Formula; Symmetry; Functional; Result
triclinic In2Al10P4Bi3As5; P1; GGA-PBEsol; atomic volume 24.8 Å³ per atom
trigonal ordered In0.5Ga0.5P0.375As0.625; P3m1; r2SCAN0; "calculated largest energy gap near the Fermi level 1.535 eV; calculated gap between the highest occupied and lowest unoccupied levels 1.535 eV"